DFT results

DFT-PBEsol gives AuAg2Pd [P4/mmm, tetragonal] a logarithmically averaged phonon energy ħω_log of 12.0 meV and a product λ⟨ω²⟩ of EPC constant and mean square phonon frequency of 23 meV².
DFT-PBEsol predicts that Rh6LiP4 [P-6m2, hexagonal] has a logarithmically averaged phonon energy ħω_log of 18.3 meV, a λL (clean limit) of 82 nm, a ξ0 (clean limit) of 469 nm and a product λ⟨ω²⟩ of EPC constant and mean square phonon frequency of 249 meV².